DFT results

## Al7BN8 [Cm], Nb on B's site, an ordered alloy
r2SCAN results
dNN(Nb–N) at q = -1: 2.16 Å
Nb off-site displacement, q = -1: 0.34 Å

## c-BN, Nb_B defect
r2SCAN results
dNN(Nb–N) at q = +2: 1.84 Å
Nb off-site displacement, q = +2: 0.04 Å
dNN(Nb–N) at q = 0: 1.90 Å
Nb off-site displacement, q = 0: 0.02 Å